First-principles data

Rh<sub>3</sub>Se<sub>8</sub> (R-3) was studied in DFT-r2SCAN, where its mean atoms-in-molecules (AIM) basin volume for Rh equals 15.8 Å^3 and its mean atoms-in-molecules (AIM) basin volume for Se equals 21.4 Å^3. Within DFT-r2SCAN, layered LiRhO<sub>2</sub> (R-3m) is found to have a mean atoms-in-molecules (AIM) basin volume for Li of 3.0 Å^3, a mean atoms-in-molecules (AIM) basin volume for Rh of 11.7 Å^3 and a mean atoms-in-molecules (AIM) basin volume for O of 11.4 Å^3. AgTi<sub>2</sub>S<sub>4</sub> (C2/m) was studied in DFT-r2SCAN, where its mean atoms-in-molecules (AIM) basin volume for Ag equals 18.0 Å^3, its mean atoms-in-molecules (AIM) basin volume for Ti equals 9.0 Å^3 and its mean atoms-in-molecules (AIM) basin volume for S equals 24.4 Å^3. Within DFT-r2SCAN, Ba<sub>2</sub>Ga<sub>3</sub>Al<sub>4</sub>Sn (P-4m2) is found to have a mean atoms-in-molecules (AIM) basin volume for Ba of 26.7 Å^3, a mean atoms-in-molecules (AIM) basin volume for Ga of 28.5 Å^3, a mean atoms-in-molecules (AIM) basin volume for Al of 16.5 Å^3 and a mean atoms-in-molecules (AIM) basin volume for Sn of 33.0 Å^3. Within DFT-r2SCAN, TlSr3RhO6 (R-3c) is found to have a mean atoms-in-molecules (AIM) basin volume for Tl of 18.0 Å^3, a mean atoms-in-molecules (AIM) basin volume for Sr of 16.1 Å^3, a mean atoms-in-molecules (AIM) basin volume for Rh of 11.2 Å^3 and a mean atoms-in-molecules (AIM) basin volume for O of 13.3 Å^3. Mg3CoPd2In3 (P-62m) was studied in DFT-r2SCAN, where its mean atoms-in-molecules (AIM) basin volume for Mg equals 6.3 Å^3, its mean atoms-in-molecules (AIM) basin volume for Co equals 18.1 Å^3, its mean atoms-in-molecules (AIM) basin volume for Pd equals 27.6 Å^3 and its mean atoms-in-molecules (AIM) basin volume for In equals 23.6 Å^3. Sr<sub>6</sub>Mn<sub>2</sub>RuO<sub>12</sub> (C2/m) was studied in r²SCAN+U, where its mean atoms-in-molecules (AIM) basin volume for Sr equals 16.2 Å^3, its mean atoms-in-molecules (AIM) basin volume for Mn equals 6.9 Å^3, its mean atoms-in-molecules (AIM) basin volume for Ru equals 9.4 Å^3 and its mean atoms-in-molecules (AIM) basin volume for O equals 13.4 Å^3. Pd<sub>2</sub>AgZn<sub>5</sub> (I4/mmm) was studied in DFT-r2SCAN, where its mean atoms-in-molecules (AIM) basin volume for Pd equals 17.2 Å^3, its mean atoms-in-molecules (AIM) basin volume for Ag equals 17.6 Å^3 and its mean atoms-in-molecules (AIM) basin volume for Zn equals 12.7 Å^3. Rb<sub>2</sub>KBi (P6<sub>3</sub>/mmc) was studied in r²SCAN+rVV10, where its mean atoms-in-molecules (AIM) basin volume for Rb equals 36.6 Å^3, its mean atoms-in-molecules (AIM) basin volume for K equals 28.7 Å^3 and its mean atoms-in-molecules (AIM) basin volume for Bi equals 85.7 Å^3. Within r²SCAN+rVV10, Rb<sub>3</sub>AuCl<sub>6</sub> (P2<sub>1</sub>/c) is found to have a mean atoms-in-molecules (AIM) basin volume for Rb of 27.8 Å^3, a mean atoms-in-molecules (AIM) basin volume for Au of 19.3 Å^3 and a mean atoms-in-molecules (AIM) basin volume for Cl of 32.8 Å^3. Cu<sub>2</sub>HgBr<sub>6</sub> (C2/c) was studied in r²SCAN+U+rVV10, where its mean atoms-in-molecules (AIM) basin volume for Cu equals 13.5 Å^3, its mean atoms-in-molecules (AIM) basin volume for Hg equals 24.7 Å^3 and its mean atoms-in-molecules (AIM) basin volume for Br equals 33.1 Å^3. Sr4PdAg3 (Pmm2) was studied in DFT-r2SCAN, where its mean atoms-in-molecules (AIM) basin volume for Sr equals 22.8 Å^3, its mean atoms-in-molecules (AIM) basin volume for Pd equals 37.7 Å^3 and its mean atoms-in-molecules (AIM) basin volume for Ag equals 38.4 Å^3.